Si dangling bond (Si₂Ge back-bonds) near the interface of HfO₂/SiO₂ with Si₀.₅Ge₀.₅(001) strained to the Si lattice, 0.6 Å into the Si0.5Ge0.5 from interface 4, the lower (001) face of Si0.5Ge0.5 against SiO2, total charge 0, reaction: Si• + H2 → Si-H + H by HSE06 hybrid DFT (remark: one path at one site in one model; this method missed its lab check) => reaction energy at infinite separation of reactants and products 1.23 eV
a Ga dangling bond (backed by three N) near the interface of Si3N4 on the polar faces of GaN, 0.6 Å into the GaN from interface 1, the Ga face, (0001), of GaN against Si3N4, total charge 0, reaction: Ga• + H2 → Ga-H + H by r2SCAN+rVV10 (remark: one path at one site in one model; an end point may not be fully relaxed; not checked against measurements) => reaction energy at infinite separation of reactants and products 1.09 eV
Ge dangling-bond defect (three Si nearest neighbors) near the interface of SiO₂ with (001)-oriented relaxed Si₀.₇₅Ge₀.₂₅, 0.5 Å into the Si0.75Ge0.25 from interface 2, total charge 0, reaction: Ge• + H2 → Ge-H + H by r2SCAN+rVV10 (remark: one path at one site in one model; the same calculation in HSE06 missed its lab check) => reaction energy at infinite separation of reactants and products 1.31 eV
Ga DB backed by three N atoms near the interface of SiO₂ with the polar faces of Al₀.₂₅Ga₀.₇₅N, 0.6 Å into the Al0.25Ga0.75N from interface 1, the metal face, (0001), of Al0.25Ga0.75N against SiO2, total charge 0, reaction: Ga• + HCl → Ga-Cl + H by HSE06 hybrid DFT (remark: one path at one site in one model; not checked against measurements) => reaction energy at infinite separation of reactants and products 0.12 eV